Calculated properties

[PBEsol] rhombohedral Sb in R-3m, (11-20) surface, 8.7 Å film: D(E) averaged from about 0.2 eV below to about 0.2 eV above EF = 0.240 states/eV per atom
[PBE] Si4CGe3 in Amm2, Sb substituting for Si (next to 2 C), 1 in 16: D(E) averaged from about 0.4 eV below to about 0.4 eV above EF = 0.143 states/eV per atom
[PBEsol] HfO4Ti in Pmc21, #26, (110) slab, film thickness 3.6 Å: electron affinity χ = 3.61 eV
[PBE] HfIn3MgO12Sc3 in C2, #5: D_calc = 4.903 g cm⁻³, average nearest-neighbour interatomic distance = 2.019 Å, length of lattice vector a = 11.51 Å, b = 9.364 Å, unit-cell parameter c = 5.872 Å, conventional unit cell angle β = 110.7 deg